compound, space group, functional, remark, "E_mix (ref. LaSn2Sb and LaSi2Sb, both P4/mmm) [meV/atom]"
La2Sn3SiSb2, Fmmm, PET-OMat-S (machine-learned potential), doubtful: the cell and its end members may not have kept one structure, 29.84